Simulation summary

With DFT (PBEsol), we obtain for neutral antisite scandium on the aluminum sublattice (Sc_Al) (site 3 of 4) in Al₄ScInN₆ (No. 156) (36-atom cell, from the pure elements) a ΔE_f of -0.44 eV.
Calculations on a neutral Sb interstitial in InGa5As2Sb4 (P1) (24-atom cell) with DFT (PBE) yield a largest displacement magnitude among host-lattice atoms of 1.816 Å.